Relaxed structures from a DFT study of a neutral O atom on P's site in H-covered InP(001)-2×2

They can include metastable forms and reference structures, such as a clean host or a free molecule. Learned potentials proposed many of the starting structures, and made any amorphous part.

A slab (H16In56OP63, net moment 1 μB), relaxed in r2SCAN+rVV10 with the first 28 atoms held:
136
Lattice="11.7716 0 0 0 11.7716 0 0 0 35" pbc="T T F"
H 0.703 0.703 6
H 6.588 0.703 6
H 2.24 2.24 6
H 8.126 2.24 6
H 5.183 5.183 6
H 11.069 5.183 6
H 0.703 6.588 6
H 6.588 6.588 6
H 2.24 8.126 6
H 8.126 8.126 6
H 5.183 11.069 6
H 11.069 11.069 6
P 1.472 1.472 6.929
P 7.357 1.472 6.929
P 4.414 4.414 6.929
P 10.3 4.414 6.929
P 1.472 7.357 6.929
P 7.357 7.357 6.929
P 4.414 10.3 6.929
P 10.3 10.3 6.929
In 2.943 0 8.4
In 8.829 0 8.4
In 0 2.943 8.4
In 5.886 2.943 8.4
In 2.943 5.886 8.4
In 8.829 5.886 8.4
In 0 8.829 8.4
In 5.886 8.829 8.4
P 4.409 1.506 9.873
P 10.289 1.512 9.872
P 1.506 4.409 9.872
P 7.398 4.403 9.872
P 4.402 7.398 9.872
P 10.294 7.392 9.873
P 1.512 10.289 9.872
P 7.392 10.295 9.872
In 0.032 0.032 11.302
In 5.919 0.032 11.321
In 0.032 5.918 11.321
In 5.918 5.918 11.302
In 3.01 3.011 11.373
In 8.896 3.009 11.389
In 3.009 8.896 11.389
In 8.894 8.895 11.373
P 1.508 1.508 12.781
P 7.396 1.508 12.809
P 4.476 4.478 12.827
P 1.508 7.395 12.809
P 7.392 7.393 12.783
P 10.361 10.361 12.825
P 10.362 4.474 12.852
P 4.475 10.362 12.852
In 8.877 0.046 14.29
In 2.972 0.066 14.289
In 0.065 2.969 14.289
In 5.934 2.991 14.288
In 2.99 5.935 14.29
In 8.856 5.948 14.287
In 0.045 8.875 14.289
In 5.947 8.856 14.289
P 4.443 1.54 15.758
P 10.363 1.502 15.764
P 1.539 4.441 15.758
P 7.393 4.473 15.763
P 4.47 7.395 15.766
P 10.325 7.422 15.759
P 7.424 10.326 15.758
P 1.503 10.362 15.758
In 5.933 0.046 17.179
In 8.882 2.99 17.197
In 0.043 5.927 17.179
In 2.986 8.886 17.199
In 0.048 0.042 17.275
In 2.997 2.997 17.278
In 5.93 5.931 17.267
In 8.875 8.875 17.278
P 7.407 1.51 18.643
P 1.504 7.406 18.638
P 4.46 10.362 18.646
P 10.356 4.459 18.65
P 1.525 1.518 18.756
P 4.465 4.468 18.766
P 7.399 7.401 18.76
P 10.349 10.341 18.763
In 3.042 0.029 20.186
In 8.839 0.077 20.176
In 5.977 2.947 20.169
In 0.021 3.024 20.177
In 8.916 5.892 20.17
In 2.948 5.988 20.166
In 0.069 8.821 20.185
In 5.882 8.916 20.166
P 10.295 1.571 21.639
P 7.484 4.382 21.64
P 1.466 4.532 21.639
P 4.371 7.495 21.645
P 1.593 10.273 21.622
P 7.334 10.4 21.639
P 4.536 1.478 21.667
P 10.388 7.331 21.667
In 0.067 0.026 22.928
In 5.928 5.937 22.886
In 3.015 3.04 22.975
In 8.827 8.852 22.974
In 5.952 0.043 23.272
In 8.895 2.972 23.274
In 0.051 5.914 23.272
In 2.964 8.903 23.302
P 1.54 1.517 24.314
P 10.349 10.327 24.315
P 4.488 4.541 24.374
P 7.326 7.379 24.373
P 7.45 1.483 24.826
P 10.383 4.416 24.827
P 1.478 7.408 24.823
P 4.459 10.388 24.823
In 5.829 3.118 25.983
In 8.748 6.037 25.983
In 2.968 0.345 26.05
In 0.147 2.712 26.056
In 3.205 5.948 26.082
In 5.919 8.66 26.081
In 11.521 8.898 26.05
In 9.154 11.719 26.057
O 7.243 4.623 26.788
P 2.312 3.73 27.2
P 8.136 9.554 27.2
P 0.794 11.072 27.202
P 3.938 2.236 27.538
H 6.768 5.098 27.488
P 9.63 7.928 27.538
P 11.007 0.86 27.581
P 4.826 7.041 27.673
H 1.989 4.041 28.543
H 7.825 9.876 28.543
H 1.124 10.743 28.539

A slab (H16In56OP63), relaxed in r2SCAN+rVV10 with the first 28 atoms held:
136
Lattice="11.7716 0 0 0 11.7716 0 0 0 35" pbc="T T F"
H 0.703 0.703 6
H 6.588 0.703 6
H 2.24 2.24 6
H 8.126 2.24 6
H 5.183 5.183 6
H 11.069 5.183 6
H 0.703 6.588 6
H 6.588 6.588 6
H 2.24 8.126 6
H 8.126 8.126 6
H 5.183 11.069 6
H 11.069 11.069 6
P 1.472 1.472 6.929
P 7.357 1.472 6.929
P 4.414 4.414 6.929
P 10.3 4.414 6.929
P 1.472 7.357 6.929
P 7.357 7.357 6.929
P 4.414 10.3 6.929
P 10.3 10.3 6.929
In 2.943 0 8.4
In 8.829 0 8.4
In 0 2.943 8.4
In 5.886 2.943 8.4
In 2.943 5.886 8.4
In 8.829 5.886 8.4
In 0 8.829 8.4
In 5.886 8.829 8.4
P 4.409 1.506 9.872
P 10.288 1.512 9.873
P 1.506 4.409 9.872
P 7.398 4.402 9.872
P 4.403 7.398 9.873
P 10.295 7.391 9.872
P 1.512 10.288 9.872
P 7.391 10.295 9.872
In 0.032 0.032 11.302
In 5.918 0.033 11.322
In 0.032 5.918 11.322
In 5.918 5.918 11.302
In 3.009 3.009 11.371
In 8.895 3.01 11.39
In 3.009 8.896 11.39
In 8.895 8.895 11.371
P 1.509 1.508 12.781
P 7.394 1.509 12.81
P 4.476 4.475 12.825
P 1.508 7.395 12.81
P 7.395 7.394 12.781
P 10.362 10.361 12.825
P 10.362 4.476 12.854
P 4.475 10.362 12.853
In 8.877 0.046 14.289
In 2.972 0.066 14.29
In 0.066 2.97 14.288
In 5.931 2.99 14.29
In 2.991 5.932 14.288
In 8.857 5.952 14.29
In 0.045 8.876 14.29
In 5.951 8.856 14.287
P 4.441 1.539 15.764
P 10.363 1.503 15.76
P 1.541 4.44 15.759
P 7.389 4.477 15.76
P 4.477 7.388 15.759
P 10.327 7.425 15.764
P 7.426 10.325 15.759
P 1.503 10.363 15.76
In 5.933 0.042 17.181
In 8.879 2.994 17.187
In 0.048 5.928 17.181
In 2.994 8.879 17.186
In 0.045 0.045 17.275
In 2.993 2.995 17.285
In 5.931 5.931 17.275
In 8.878 8.88 17.285
P 7.406 1.516 18.635
P 10.351 4.461 18.642
P 1.52 7.404 18.635
P 4.463 10.347 18.643
P 1.517 1.518 18.766
P 4.465 4.463 18.774
P 7.404 7.402 18.767
P 10.349 10.35 18.773
In 3.036 0.009 20.174
In 8.838 0.1 20.179
In 5.975 2.937 20.175
In -0.001 3.026 20.179
In 8.927 5.895 20.176
In 2.95 5.982 20.176
In 0.09 8.828 20.173
In 5.888 8.914 20.177
P 7.493 4.374 21.634
P 1.44 4.54 21.639
P 1.592 10.275 21.638
P 7.327 10.427 21.639
P 4.539 1.437 21.657
P 10.279 1.588 21.669
P 10.43 7.329 21.656
P 4.391 7.476 21.66
In 0.059 0.036 22.938
In 2.977 2.991 22.906
In 5.951 5.915 22.904
In 8.878 8.892 22.905
In 5.941 0.029 23.317
In 8.873 2.995 23.316
In 0.066 5.926 23.317
In 2.979 8.888 23.299
P 1.525 1.524 24.332
P 4.48 4.436 24.3
P 7.433 7.386 24.298
P 10.342 10.343 24.333
P 7.414 1.504 24.876
P 10.364 4.453 24.877
P 1.543 7.411 24.881
P 4.457 10.324 24.882
In 3.32 5.855 26.05
In 6.016 8.547 26.046
In 2.928 0.298 26.052
In 0.139 2.742 26.074
In 5.695 3.046 26.054
In 8.823 6.172 26.054
In 11.569 8.94 26.052
In 9.125 11.729 26.075
O 5.43 6.44 26.861
P 6.577 5.292 27.106
P 0.777 11.091 27.225
P 2.348 3.705 27.255
P 8.163 9.519 27.255
P 10.993 0.875 27.592
P 3.874 2.115 27.601
P 9.753 7.994 27.6
H 6.685 5.185 28.518
H 2.003 4.026 28.59
H 7.839 9.863 28.589
H 1.118 10.749 28.556

A slab (H16In56OP63, net moment 1 μB), relaxed in r2SCAN+rVV10 with the first 28 atoms held:
136
Lattice="11.7716 0 0 0 11.7716 0 0 0 35" pbc="T T F"
H 0.703 0.703 6
H 6.588 0.703 6
H 2.24 2.24 6
H 8.126 2.24 6
H 5.183 5.183 6
H 11.069 5.183 6
H 0.703 6.588 6
H 6.588 6.588 6
H 2.24 8.126 6
H 8.126 8.126 6
H 5.183 11.069 6
H 11.069 11.069 6
P 1.472 1.472 6.929
P 7.357 1.472 6.929
P 4.414 4.414 6.929
P 10.3 4.414 6.929
P 1.472 7.357 6.929
P 7.357 7.357 6.929
P 4.414 10.3 6.929
P 10.3 10.3 6.929
In 2.943 0 8.4
In 8.829 0 8.4
In 0 2.943 8.4
In 5.886 2.943 8.4
In 2.943 5.886 8.4
In 8.829 5.886 8.4
In 0 8.829 8.4
In 5.886 8.829 8.4
P 4.409 1.506 9.873
P 10.289 1.511 9.872
P 1.507 4.409 9.873
P 7.397 4.403 9.873
P 4.403 7.397 9.873
P 10.295 7.392 9.872
P 1.511 10.289 9.872
P 7.392 10.295 9.872
In 0.031 0.031 11.303
In 5.919 0.032 11.321
In 0.032 5.918 11.321
In 5.915 5.915 11.305
In 3.012 3.012 11.373
In 8.895 3.009 11.388
In 3.009 8.895 11.388
In 8.896 8.895 11.371
P 1.509 1.509 12.779
P 7.396 1.507 12.809
P 4.475 4.475 12.835
P 10.361 4.475 12.85
P 1.507 7.396 12.809
P 7.393 7.393 12.779
P 4.475 10.361 12.85
P 10.361 10.361 12.828
In 8.876 0.047 14.293
In 2.972 0.067 14.284
In 0.065 2.971 14.285
In 5.937 2.985 14.293
In 2.985 5.937 14.293
In 8.856 5.95 14.285
In 0.046 8.875 14.293
In 5.949 8.855 14.284
P 4.444 1.53 15.762
P 10.365 1.506 15.761
P 1.529 4.445 15.761
P 7.399 4.471 15.761
P 4.472 7.397 15.763
P 10.323 7.421 15.761
P 7.421 10.323 15.757
P 1.506 10.365 15.758
In 5.926 0.027 17.188
In 8.895 2.999 17.199
In 0.028 5.923 17.191
In 2.997 8.896 17.197
In 0.051 0.048 17.272
In 2.996 2.999 17.268
In 5.927 5.924 17.261
In 8.872 8.874 17.279
P 7.405 1.514 18.622
P 1.515 7.405 18.622
P 10.349 4.463 18.684
P 4.463 10.348 18.68
P 1.528 1.527 18.754
P 4.463 4.462 18.76
P 7.393 7.393 18.754
P 10.348 10.348 18.754
In 3.048 0.058 20.193
In 8.838 0.094 20.155
In 5.977 2.934 20.155
In 0.051 3.038 20.196
In 8.872 5.885 20.197
In 2.945 5.988 20.155
In 0.084 8.829 20.155
In 5.875 8.865 20.193
P 10.283 1.597 21.622
P 10.411 7.326 21.623
P 1.592 10.289 21.6
P 7.331 10.404 21.601
P 4.547 1.5 21.695
P 7.41 4.383 21.675
P 1.513 4.539 21.675
P 4.375 7.423 21.695
In 0.07 0.061 22.89
In 8.853 8.861 22.891
In 3.137 3.14 23.043
In 5.785 5.782 23.043
In 5.965 0.019 23.26
In 8.872 2.989 23.257
In 0.05 5.933 23.257
In 2.958 8.903 23.26
P 1.558 1.569 24.258
O 4.46 4.462 24.255
P 7.364 7.354 24.258
P 10.348 10.347 24.273
P 7.412 1.513 24.787
P 10.347 4.461 24.809
P 1.511 7.409 24.787
P 4.461 10.347 24.812
In 5.597 3.141 25.716
In 3.325 5.781 25.717
In 2.916 0.302 25.98
In 0.107 2.729 25.986
In 8.815 6.193 25.986
In 6.007 8.621 25.979
In 11.559 8.944 26.008
In 9.136 11.749 26.008
P 2.306 3.739 27.011
P 6.616 5.183 27.011
P 8.149 9.59 27.167
P 0.774 11.104 27.167
P 3.88 2.219 27.379
P 5.042 6.703 27.379
P 10.989 0.894 27.534
P 9.705 8.028 27.534
H 2.103 4.238 28.321
H 6.82 4.684 28.321
H 7.805 9.914 28.502
H 1.117 10.78 28.502

A slab (H16In56OP63, net moment 1 μB), relaxed in r2SCAN+rVV10 with the first 28 atoms held:
136
Lattice="11.7716 0 0 0 11.7716 0 0 0 35" pbc="T T F"
H 0.703 0.703 6
H 6.588 0.703 6
H 2.24 2.24 6
H 8.126 2.24 6
H 5.183 5.183 6
H 11.069 5.183 6
H 0.703 6.588 6
H 6.588 6.588 6
H 2.24 8.126 6
H 8.126 8.126 6
H 5.183 11.069 6
H 11.069 11.069 6
P 1.472 1.472 6.929
P 7.357 1.472 6.929
P 4.414 4.414 6.929
P 10.3 4.414 6.929
P 1.472 7.357 6.929
P 7.357 7.357 6.929
P 4.414 10.3 6.929
P 10.3 10.3 6.929
In 2.943 0 8.4
In 8.829 0 8.4
In 0 2.943 8.4
In 5.886 2.943 8.4
In 2.943 5.886 8.4
In 8.829 5.886 8.4
In 0 8.829 8.4
In 5.886 8.829 8.4
P 4.409 1.507 9.873
P 10.289 1.511 9.872
P 1.506 4.41 9.872
P 7.396 4.403 9.873
P 4.402 7.397 9.872
P 10.295 7.392 9.872
P 1.511 10.289 9.872
P 7.392 10.295 9.872
In 0.031 0.031 11.303
In 5.919 0.032 11.32
In 0.032 5.918 11.32
In 5.913 5.915 11.304
In 3.012 3.014 11.373
In 8.895 3.009 11.388
In 3.009 8.896 11.388
In 8.896 8.896 11.372
P 1.509 1.51 12.777
P 7.396 1.506 12.808
P 4.472 4.479 12.837
P 10.361 4.475 12.849
P 1.507 7.396 12.808
P 7.392 7.393 12.777
P 4.476 10.361 12.849
P 10.362 10.361 12.829
In 8.877 0.046 14.294
In 2.973 0.069 14.282
In 0.066 2.971 14.284
In 5.935 2.986 14.29
In 2.982 5.941 14.3
In 8.854 5.95 14.282
In 0.046 8.874 14.293
In 5.949 8.855 14.284
P 4.444 1.533 15.76
P 10.368 1.505 15.761
P 1.525 4.445 15.764
P 7.397 4.472 15.758
P 4.471 7.403 15.767
P 10.32 7.421 15.757
P 7.423 10.32 15.757
P 1.506 10.368 15.753
In 5.93 0.031 17.184
In 8.892 2.996 17.194
In 0.018 5.922 17.192
In 2.999 8.908 17.2
In 0.053 0.045 17.273
In 2.994 2.998 17.268
In 5.927 5.925 17.259
In 8.874 8.872 17.282
P 7.417 1.505 18.622
P 1.506 7.415 18.608
P 10.335 4.46 18.684
P 4.463 10.368 18.681
P 1.529 1.524 18.756
P 4.465 4.46 18.755
P 7.394 7.39 18.755
P 10.348 10.348 18.755
In 5.985 2.927 20.143
In 2.937 5.994 20.131
In 3.056 0.072 20.212
In 8.846 0.089 20.172
In 0.032 3.024 20.188
In 8.862 5.877 20.209
In 0.083 8.83 20.158
In 5.886 8.886 20.182
P 10.281 1.593 21.645
P 1.488 4.547 21.633
P 10.41 7.318 21.617
P 4.361 7.452 21.648
P 1.601 10.288 21.598
P 7.329 10.412 21.615
P 4.568 1.517 21.713
P 7.405 4.357 21.689
In 0.099 0.07 22.897
In 8.85 8.849 22.887
In 3.132 3.182 22.991
In 5.762 5.804 22.967
In 0.048 5.918 23.247
In 5.977 0.035 23.297
In 8.854 2.966 23.301
In 2.961 8.894 23.258
O 4.272 4.679 24.018
P 7.345 7.329 24.236
P 1.606 1.59 24.257
P 10.408 10.289 24.251
P 10.357 4.444 24.806
P 1.555 7.347 24.773
P 4.468 10.334 24.806
P 7.425 1.483 24.86
In 3.374 5.689 25.675
In 2.94 0.288 25.978
In 0.115 2.705 25.989
In 8.779 6.142 25.958
In 6.013 8.605 25.972
In 11.592 8.873 25.999
In 9.172 11.7 25.952
In 6.155 2.573 26.94
P 2.343 3.702 26.99
P 8.176 9.555 27.137
P 0.796 11.049 27.127
P 6.644 5.169 27.153
P 5.01 6.683 27.328
P 11.008 0.833 27.504
P 9.71 7.971 27.494
P 3.72 2.076 27.62
H 2.125 4.351 28.231
H 7.046 5.14 28.511
H 7.849 9.896 28.472
H 1.167 10.748 28.459

A slab (H16In56OP63, net moment 1 μB), relaxed in r2SCAN+rVV10 with the first 28 atoms held:
136
Lattice="11.7716 0 0 0 11.7716 0 0 0 35" pbc="T T F"
H 0.703 0.703 6
H 6.588 0.703 6
H 2.24 2.24 6
H 8.126 2.24 6
H 5.183 5.183 6
H 11.069 5.183 6
H 0.703 6.588 6
H 6.588 6.588 6
H 2.24 8.126 6
H 8.126 8.126 6
H 5.183 11.069 6
H 11.069 11.069 6
P 1.472 1.472 6.929
P 7.357 1.472 6.929
P 4.414 4.414 6.929
P 10.3 4.414 6.929
P 1.472 7.357 6.929
P 7.357 7.357 6.929
P 4.414 10.3 6.929
P 10.3 10.3 6.929
In 2.943 0 8.4
In 8.829 0 8.4
In 0 2.943 8.4
In 5.886 2.943 8.4
In 2.943 5.886 8.4
In 8.829 5.886 8.4
In 0 8.829 8.4
In 5.886 8.829 8.4
P 4.411 1.505 9.873
P 10.287 1.513 9.873
P 1.505 4.41 9.872
P 7.399 4.401 9.872
P 4.402 7.398 9.872
P 10.296 7.391 9.872
P 1.513 10.287 9.872
P 7.391 10.296 9.873
In 0.032 0.031 11.299
In 5.92 0.034 11.325
In 0.033 5.918 11.324
In 5.917 5.917 11.299
In 3.009 3.01 11.369
In 8.894 3.008 11.392
In 3.009 8.895 11.392
In 8.895 8.895 11.368
P 1.508 1.508 12.777
P 7.394 1.509 12.819
P 4.475 4.476 12.822
P 1.509 7.394 12.815
P 7.394 7.394 12.777
P 10.362 10.36 12.822
P 10.361 4.475 12.854
P 4.476 10.361 12.854
In 8.881 0.041 14.292
In 2.97 0.068 14.286
In 0.066 2.967 14.286
In 5.926 2.994 14.293
In 2.993 5.93 14.291
In 8.854 5.953 14.286
In 0.043 8.878 14.292
In 5.953 8.854 14.286
P 4.432 1.543 15.762
P 10.37 1.499 15.763
P 1.54 4.434 15.758
P 7.384 4.485 15.76
P 4.481 7.388 15.762
P 10.321 7.425 15.761
P 7.429 10.317 15.76
P 1.502 10.367 15.758
In 5.934 0.045 17.165
In 8.875 2.992 17.174
In 0.043 5.926 17.17
In 2.993 8.882 17.179
In 0.055 0.047 17.286
In 2.982 2.99 17.294
In 5.934 5.938 17.288
In 8.874 8.87 17.295
P 7.403 1.517 18.619
P 10.345 4.458 18.627
P 1.517 7.403 18.617
P 4.467 10.354 18.627
P 1.517 1.517 18.797
P 4.461 4.463 18.771
P 7.403 7.403 18.798
P 10.35 10.348 18.771
In 3.066 0.004 20.187
In 8.834 0.1 20.162
In 5.975 2.936 20.162
In 11.742 3.033 20.188
In 8.93 5.865 20.187
In 2.943 5.988 20.162
In 0.094 8.82 20.162
In 5.879 8.944 20.187
P 7.489 4.338 21.649
P 1.431 4.546 21.62
P 10.428 7.321 21.64
P 4.38 7.487 21.64
P 1.606 10.261 21.621
P 7.321 10.47 21.65
P 4.578 1.438 21.673
P 10.23 1.599 21.674
In 0.056 0.041 22.866
In 2.98 2.994 22.866
In 5.952 5.928 22.862
In 8.857 8.88 22.864
In 0.044 5.912 23.299
In 2.994 8.895 23.299
In 6.061 0.152 23.388
In 8.747 2.885 23.389
P 4.498 4.43 24.234
P 10.31 10.379 24.236
P 1.519 1.518 24.265
P 7.405 7.403 24.268
O 7.4 1.522 24.637
P 10.306 4.435 24.845
P 4.504 10.372 24.844
P 1.519 7.404 24.868
In 8.986 0.124 25.808
In 5.822 2.913 25.804
In 2.896 0.278 25.999
In 0.142 2.757 26
In 3.294 5.812 25.995
In 8.816 6.219 26.016
In 5.994 8.588 26.015
In 11.515 8.996 25.995
P 6.705 5.114 27.087
P 8.105 9.691 27.088
P 2.366 3.636 27.153
P 0.675 11.17 27.154
P 10.857 0.95 27.447
P 3.956 2.084 27.443
P 5.157 6.68 27.522
P 9.653 8.126 27.523
H 7.026 4.732 28.412
H 7.781 10.073 28.413
H 2.1 3.966 28.504
H 0.942 10.838 28.504

A slab (H16In56OP63, net moment 1 μB), relaxed in r2SCAN+rVV10 with the first 28 atoms held:
136
Lattice="11.7716 0 0 0 11.7716 0 0 0 35" pbc="T T F"
H 0.703 0.703 6
H 6.588 0.703 6
H 2.24 2.24 6
H 8.126 2.24 6
H 5.183 5.183 6
H 11.069 5.183 6
H 0.703 6.588 6
H 6.588 6.588 6
H 2.24 8.126 6
H 8.126 8.126 6
H 5.183 11.069 6
H 11.069 11.069 6
P 1.472 1.472 6.929
P 7.357 1.472 6.929
P 4.414 4.414 6.929
P 10.3 4.414 6.929
P 1.472 7.357 6.929
P 7.357 7.357 6.929
P 4.414 10.3 6.929
P 10.3 10.3 6.929
In 2.943 0 8.4
In 8.829 0 8.4
In 0 2.943 8.4
In 5.886 2.943 8.4
In 2.943 5.886 8.4
In 8.829 5.886 8.4
In 0 8.829 8.4
In 5.886 8.829 8.4
P 4.411 1.505 9.873
P 10.288 1.512 9.872
P 1.505 4.41 9.872
P 7.398 4.401 9.873
P 4.402 7.398 9.872
P 10.296 7.391 9.872
P 1.513 10.288 9.872
P 7.391 10.296 9.872
In 0.033 0.032 11.3
In 5.921 0.033 11.324
In 0.032 5.918 11.324
In 5.917 5.917 11.3
In 3.01 3.011 11.37
In 8.894 3.007 11.391
In 3.009 8.896 11.391
In 8.895 8.894 11.37
P 1.508 1.509 12.778
P 7.399 1.505 12.817
P 4.475 4.477 12.825
P 1.508 7.396 12.812
P 7.392 7.394 12.778
P 10.363 10.359 12.821
P 10.36 4.475 12.853
P 4.476 10.363 12.853
In 8.885 0.039 14.294
In 2.972 0.07 14.286
In 0.064 2.969 14.287
In 5.931 2.991 14.289
In 2.991 5.933 14.291
In 8.853 5.951 14.286
In 0.043 8.877 14.292
In 5.951 8.856 14.287
P 4.439 1.542 15.761
P 10.373 1.497 15.765
P 1.535 4.441 15.757
P 7.385 4.48 15.76
P 4.475 7.394 15.762
P 10.321 7.423 15.759
P 7.432 10.315 15.761
P 1.504 10.368 15.756
In 5.939 0.043 17.168
In 8.877 2.987 17.177
In 0.038 5.93 17.178
In 2.99 8.888 17.188
In 0.065 0.049 17.288
In 2.99 3 17.282
In 5.926 5.934 17.277
In 8.872 8.861 17.295
P 7.395 1.526 18.625
P 10.348 4.45 18.633
P 1.512 7.408 18.625
P 4.476 10.35 18.633
P 1.544 1.519 18.786
P 4.443 4.483 18.773
P 7.399 7.382 18.788
P 10.353 10.344 18.758
In 8.838 0.093 20.146
In 3.103 0.03 20.193
In 0.017 3.044 20.176
In 5.956 2.955 20.155
In 8.904 5.834 20.19
In 2.929 6.004 20.188
In 0.085 8.826 20.17
In 5.867 8.903 20.182
P 10.275 1.589 21.618
P 10.407 7.302 21.616
P 1.631 10.278 21.592
P 7.321 10.437 21.604
P 4.584 1.48 21.707
P 7.445 4.339 21.678
P 1.438 4.552 21.656
P 4.373 7.482 21.68
In 0.098 0.058 22.844
In 8.833 8.848 22.842
In 3.003 3.037 22.947
In 5.907 5.903 22.948
In 6.115 0.143 23.336
In 8.777 2.835 23.31
In 11.766 5.915 23.305
In 2.994 8.952 23.311
P 10.401 10.285 24.145
O 7.765 1.183 24.312
P 1.462 1.59 24.286
P 7.317 7.47 24.29
P 4.465 4.459 24.4
P 10.175 4.469 24.832
P 1.474 7.448 24.837
P 4.467 10.516 24.852
In 9.064 0.034 25.633
In 0.019 2.821 25.985
In 3.19 5.919 26.048
In 8.68 6.257 26.042
In 5.906 8.71 26.019
In 11.504 8.987 26.006
In 2.834 0.412 26.059
In 5.614 3.097 26.253
P 8.081 9.745 27.025
P 0.613 11.194 27.128
P 2.113 3.808 27.216
P 6.536 5.362 27.295
P 10.755 0.949 27.365
P 9.601 8.168 27.502
P 4.973 6.929 27.59
P 3.617 2.236 27.683
H 7.819 10.224 28.331
H 1.714 4.184 28.522
H 0.854 10.904 28.492
H 6.915 5.128 28.639

A slab (H16In56OP63, net moment 1 μB), relaxed in r2SCAN+rVV10 with the first 28 atoms held:
136
Lattice="11.7716 0 0 0 11.7716 0 0 0 35" pbc="T T F"
H 0.703 0.703 6
H 6.588 0.703 6
H 2.24 2.24 6
H 8.126 2.24 6
H 5.183 5.183 6
H 11.069 5.183 6
H 0.703 6.588 6
H 6.588 6.588 6
H 2.24 8.126 6
H 8.126 8.126 6
H 5.183 11.069 6
H 11.069 11.069 6
P 1.472 1.472 6.929
P 7.357 1.472 6.929
P 4.414 4.414 6.929
P 10.3 4.414 6.929
P 1.472 7.357 6.929
P 7.357 7.357 6.929
P 4.414 10.3 6.929
P 10.3 10.3 6.929
In 2.943 0 8.4
In 8.829 0 8.4
In 0 2.943 8.4
In 5.886 2.943 8.4
In 2.943 5.886 8.4
In 8.829 5.886 8.4
In 0 8.829 8.4
In 5.886 8.829 8.4
P 4.41 1.505 9.872
P 10.289 1.511 9.872
P 1.506 4.409 9.87
P 7.397 4.404 9.877
P 4.401 7.399 9.872
P 10.295 7.391 9.872
P 1.512 10.288 9.874
P 7.391 10.295 9.87
In 0.032 0.032 11.304
In 5.92 0.032 11.32
In 0.032 5.916 11.32
In 5.914 5.922 11.307
In 3.01 3.01 11.368
In 8.898 3.008 11.392
In 3.01 8.895 11.393
In 8.894 8.895 11.368
P 1.511 1.511 12.78
P 7.398 1.502 12.81
P 4.467 4.479 12.827
P 1.507 7.391 12.809
P 7.391 7.403 12.783
P 10.359 10.359 12.824
P 10.368 4.472 12.854
P 4.479 10.363 12.853
In 8.875 0.035 14.296
In 2.976 0.07 14.284
In 0.077 2.972 14.295
In 5.933 2.992 14.277
In 2.976 5.927 14.3
In 8.855 5.95 14.277
In 0.042 8.871 14.285
In 5.957 8.871 14.299
P 7.39 4.475 15.745
P 1.504 10.362 15.743
P 4.446 1.546 15.755
P 10.369 1.497 15.754
P 1.532 4.44 15.792
P 4.478 7.388 15.75
P 10.319 7.419 15.755
P 7.425 10.334 15.792
In 5.939 0.085 17.203
In 8.883 2.989 17.166
In 0.004 5.922 17.203
In 2.991 8.881 17.168
In 0.053 0.036 17.266
In 3.022 2.997 17.298
In 5.932 5.93 17.258
In 8.876 8.85 17.298
P 1.518 7.397 18.607
P 4.47 10.349 18.614
P 1.528 1.515 18.748
P 7.406 1.581 18.667
P 10.286 4.46 18.674
P 4.51 4.465 18.791
P 7.401 7.357 18.784
P 10.352 10.339 18.754
In 3.072 0.026 20.148
In 8.84 0.097 20.138
In 0.001 3.024 20.138
In 2.959 5.987 20.139
In 0.073 8.792 20.147
In 5.883 8.906 20.14
In 6.108 3.088 20.276
In 8.776 5.762 20.276
O 7.442 4.425 21.539
P 4.603 1.479 21.606
P 10.241 1.626 21.605
P 1.453 4.533 21.587
P 10.388 7.264 21.606
P 4.447 7.42 21.62
P 1.608 10.258 21.578
P 7.335 10.414 21.587
In 6.089 5.778 22.718
In 0.049 0.046 22.839
In 2.999 2.989 22.849
In 8.879 8.869 22.85
In 8.724 3.143 23.076
In 3.005 8.863 23.233
In 5.956 0.03 23.253
In 0.065 5.91 23.252
P 1.537 1.5 24.228
P 4.553 4.432 24.183
P 7.435 7.315 24.182
P 10.367 10.331 24.23
P 7.424 1.555 24.74
P 10.311 4.443 24.74
P 1.539 7.392 24.79
P 4.475 10.328 24.79
In 0.103 2.725 25.925
In 3.306 5.849 25.904
In 6.019 8.561 25.904
In 9.142 11.764 25.926
In 2.928 0.289 25.97
In 5.697 3.034 25.969
In 8.833 6.171 25.969
In 11.579 8.939 25.971
P 2.285 3.712 27.063
P 6.675 5.192 27.128
P 8.155 9.582 27.064
P 0.769 11.099 27.133
P 10.978 0.889 27.477
P 3.831 2.151 27.483
P 5.114 6.754 27.475
P 9.716 8.036 27.483
H 1.969 4.101 28.387
H 7.766 9.897 28.388
H 6.999 4.869 28.467
H 1.093 10.774 28.472
